First-principles data

Q: What does optB88-vdW give for hexagonal Ga<sub>3</sub>RhCa<sub>3</sub>Ge<sub>2</sub>(10-10) surface (P-62m, hexagonal) (17.8 Å slab) (remark: doubtful: it includes the strain energy of another functional's geometry)?
A: The surface energy is 1.0 J/m².

Q: What does SCAN+rVV10 give for rhombohedral HgGe<sub>2</sub>S<sub>2</sub> (R-3m, rhombohedral)?
A: The electron effective mass is 0.30 electron masses.